Computed values

According to r2SCAN+rVV10, RaCl2 in Fm-3m has a dE_g/dP of 109 meV/GPa, a calculated ∂Eg/∂(ln V) of -3.50 eV, a calculated direct-gap volume deformation potential aV of -3.31 eV and a bulk modulus B of 32.1 GPa.
At the r2SCAN+rVV10 level, Rb5CuAs2 in P63/mmc shows a minimum Cu–As interatomic distance of 2.31 Å, a minimum Rb–As interatomic distance of 3.43 Å and a minimum Rb–Cu interatomic distance of 3.43 Å.
According to r2SCAN+rVV10, K2Np2PuSe6 in C2/m has a PDOS(EF) of neptunium 6d orbitals per eV per atom of Np of 0.055, a PDOS(EF) of neptunium 5f orbitals per eV per atom of Np of 0.51, a PDOS(EF) of plutonium 6d orbitals per eV per atom of Pu of 0.039, a PDOS(EF) of plutonium 5f orbitals per eV per atom of Pu of 1.05 and a PDOS(EF) of selenium 4p orbitals per eV per atom of Se of 0.081.
At the r2SCAN+rVV10 level, La2NICl2 in No. 12 shows a V/N of 27.9 Å^3/atom.